Task: estimate the HSE06+D3(BJ) result for monoclinic C4H6N6Se3 in C2/c.
Answer: theoretical smallest direct gap 2.043 eV and hole mass (harmonic mean over directions) 1.804 m_e

Task: estimate the DFT-r2SCAN result for rhombohedral Mg2NCl in R-3m (remark: doubtful).
Answer: hole mass (harmonic mean over directions) 0.705 m_e

Q: What does DFT-r2SCAN give for monoclinic Nb2Co7 in C2/m (+1.6% biaxial strain in the (100) plane)?
A: The theoretical band gap is 0.0 eV.

Task: estimate the EAM (force field) result for tetragonal Co2PtPd in P4/mmm (remark: without LO-TO splitting).
Answer: highest zone-center phonon frequency 254 cm-1

Q: What does HISS give for tetragonal MnFe4Al3 in P4/mmm (remark: doubtful: it relaxed to a cell whose proportions differ from the given one's by over 8%)?
A: The density of states within about 0.2 eV of the Fermi level is 0.205 states/eV per atom, the spin polarisation near the Fermi level is -6.30 % and the largest spin moment on one atom is 4.166 μB.

Task: estimate the TPSSh result for cubic Cs2InBiI6 in Fm-3m (+1.5% biaxial strain in the (111) plane).
Answer: theoretical smallest direct gap 1.073 eV

Q: What does GFN1-xTB (tight binding) give for rhombohedral Ti3NiS6 in R-3 (-0.8% biaxial strain in the (0001) plane) (remark: doubtful: it relaxed to a cell whose proportions differ from the given one's by over 8%)?
A: The energy relative to the unstrained cell is 0.247 meV/atom and the mean in-plane stress, positive in tension is -0.815 GPa.

Q: What does HSE12 give for tetragonal LaFe2Zn2C in P4/mmm (remark: doubtful)?
A: The volume is 16 Å³/atom.

Task: estimate the DFT (LDA) result for orthorhombic Mn5Ir in Amm2.
Answer: density of states within about 0.2 eV of the Fermi level 1.156 states/eV per atom

Task: estimate the GAM result for monoclinic GaAlO3 in P2/m.
Answer: volume 15 Å³/atom

Task: estimate the DFT-HSE06 result for rhombohedral Mg3Ni2In2 in R-3m.
Answer: elastic constant C33 113.7 GPa, elastic constant C44 31.61 GPa, Poisson's ratio (Hill average) 0.321, longitudinal speed of sound in a polycrystal 4.479 km/s, transverse speed of sound in a polycrystal 2.298 km/s and elastic Debye temperature 294.7 K

Task: estimate the PBEsol+DMFT result for tetragonal Hf4Fe3Pt in P4/mmm.
Answer: largest lasting moment of a d shell in the paramagnet 0.284 μB, largest instantaneous moment of a d shell 1.683 μB and mass enhancement of the quasiparticles 1.272